First-principles data

AuNiO2 (space group R-3m) / BEEF-vdW / formation enthalpy: -0.58 eV/atom
ordered Hf0.5Ti0.5N (space group Pmma) / PET-OMAD-S (machine-learned potential) / formation enthalpy: -1.86 eV/atom
Pt4Si (space group I4/m) / TM / formation enthalpy: -0.25 eV/atom
In2AlAs2Sb (space group P3m1) / MACE-MPA-0 (machine-learned potential) / formation enthalpy: -0.19 eV/atom
Pt2AuZn (space group Pmm2) / DFT-r2SCAN / formation enthalpy: -0.23 eV/atom
InGa3Bi4S4 (space group P1) / MACE-MPA-0 (machine-learned potential) (remark: doubtful: it includes the strain energy of another functional's geometry) / formation enthalpy: -0.31 eV/atom
BaPt3Ga4 (space group P4/mmm) / N12 / formation enthalpy: -0.66 eV/atom
VZn3 (space group P63/mmc) / DFT-HSE06 (remark: doubtful: it includes the strain energy of another functional's geometry) / formation enthalpy: -0.03 eV/atom
BaCa2F6 (space group Immm) / DFT-r2SCAN / formation enthalpy: -4.17 eV/atom
InCu3S2 (space group C2/m) / DFT-r2SCAN / formation enthalpy: -0.24 eV/atom
Sr9PN5 (space group Cm) / PET-OMat-S (machine-learned potential) / formation enthalpy: -0.58 eV/atom
AlSnS2 (space group R-3m) / DFT-r2SCAN / formation enthalpy: -0.86 eV/atom